Computed values

| Formula | Case | Method | Remark | Result |
|---|---|---|---|---|
| β-trisilicon tetranitride | complex formed by C on the Si site and C on the Si site, charge -2, Cs symmetry, local vibrational mode: the highest of 3 found about its light atoms, shared by the defect's C and C | r²SCAN | further local modes may be missing | harmonic frequency 1239 cm-1; harmonic vibrational frequency (84-site supercell, single k-point) 1233 cm-1; wavenumber ν̃ in the harmonic approximation with both defect C atoms labelled with C-13 instead of C-12 1210 cm-1 |
| a-SiO₂ with 4.1 surface OH sites per nm² | band of the bend of OH bonded to Si (mixed with the Si-O stretch of OH bonded to Si; the 3rd highest in wavenumber of 4 such; 2 modes per cell), slab model with a cell area of 1.5 nm² | HSE06-D3(BJ) | such values missed their lab check in r2SCAN+rVV10; one small patch, and a learned potential made the glass | intensity-weighted band center in the harmonic approximation 996 cm-1 |
| Si(001)-(2×1) slab with the remaining surface sites passivated by hydrogen | band of the Si-H stretch of SiH bonded to Ge and two Si (one mode per cell) at the reacting site after the step GeH4(g) → GeH3* + H* (at the two atoms of one dimer (bare Si and bare Ge)), slab model with a cell area of 2.4 nm² | r2SCAN+rVV10 | the product may have lower forms | harmonic vibrational frequency 2158 cm-1; ν_anh (Morse estimate) 2075 cm-1; harmonic frequency ω of the deuterated analog (D for H) 1552 cm-1 |